Li4CuGa2SbS8 (P-42m) was studied in PBE0, where its computed bandgap energy equals 2.65 eV.
monoclinic Cu8Ge3 (C2/m) was studied in r²SCAN, where its computed bandgap energy equals 0.00 eV.